Calculated properties

La24Ga7VO48 (space group Cm)
functional: r²SCANh
remark: the magnetic order is undecided
site magnetic moment (max.): 1.43 Bohr magnetons
spontaneous magnetization: 0.02 T

AgGaV2O7 (space group P-1)
functional: r²SCAN+U
density ρ: 4.69 g/cm3
energy above the lowest-energy combination of other phases: -3 meV/atom

Hf2GaN (space group P6_3/mmc), isolated As solute atom
functional: r2SCAN
enthalpy of solution of As: -0.99 eV
solution energy of As referenced to its chemical potential at saturation: 0.68 eV
relaxation volume of the As solute: -1.8 Å^3

Sn3WO6 (space group C2/c)
functional: HSE06
HSE06 Fermi surface complexity factor for electrons: 1.5
HSE06 conduction-band effective mass in the light-mass direction: 1.09 m0
HSE06 conduction-band effective mass in the heavy-mass direction: 1.50 m0
min[E_CB2(k) − E_CB1(k)] for k near the CBM (HSE06): 0.02 eV
assured electron complexity factor (HSE06): 1.5
assured HSE06 electron DOS effective mass: 1.63 m0